Q: What does r2SCAN+rVV10//rev-vdW-DF2 give for the reaction N(CH3)2* + NH3* → HN(CH3)2* + NH2* on Mo/N-terminated β-Mo2N(001) (remark: the same calculation in rev-vdW-DF2 missed its lab check; the program warned about an electronic state)?
A: The E_act vs. separately adsorbed reactants is 0.11 eV.